Calculated properties

EAM (force field) run on Mo1 Ta2 W3 (Amm2) finished: min. optical phonon freq. at Γ (imag. as negative) = 93.95 cm-1
rSCAN run on C2 N3 Ta4 W1 (P3m1) finished: ΔE_f = -0.9 eV atom⁻¹
PET-OMat-S (machine-learned potential) run on Au5Al3 (Cmmm) (remark: doubtful: it relaxed to a cell whose proportions differ from the given one's by over 8%) finished: min. optical phonon freq. at Γ (imag. as negative) = -33.65 cm-1
r2SCAN meta-GGA run on Ba2GeO4 (barium orthogermanate) (Fddd) finished: density = 5.275 g/cm3, mean nearest-neighbour (NN) spacing = 2.024 angstrom, unit-cell parameter a = 6.878 angstrom, b-axis length = 10.85 angstrom, lattice parameter c = 13.88 angstrom, Ge-site bond length averaged over the 4 nearest neighbours = 1.771 angstrom [expt.: Ba2GeO4 (orthorhombic, Pnma): density 5.71 g/cm³]
r2SCAN meta-GGA run on Ga2Al2BAs5 (R3m), +1% biaxial strain in the (10-10) plane finished: cell volume per atom = 21 Å³/atom
HSEsol run on Ba2 Si1 Sn1 Zn2 (P-6m2) finished: calculated bandgap = 0.0 eV
DFT (PBEsol) run on Pd1 Pt2 Zn4 (I4/mmm) finished: min. optical phonon freq. at Γ (imag. as negative) = 30.87 cm-1
HSE12s run on Au2 Ga2 Zn1 (P-3m1) finished: mean density of states in a window of roughly ±0.2 eV centred on E_F = 0.140 states/eV per atom
r2SCAN+SOC run on Ga5 N2 P2 Sb1 (R3m) finished: ΔE_f = -0.1 eV atom⁻¹
rVV10 run on Hf2 S10 Sn3 (P-3m1) finished: ΔE_f = -1.0 eV atom⁻¹
HISS run on Z-phase TaCrN (P4/nmm) (remark: without LO-TO splitting) finished: highest Γ-point phonon frequency = 633 cm-1
DFT-LDA run on Al5 As2 P2 Sb1 (R3m) finished: cell volume per atom = 23 Å³/atom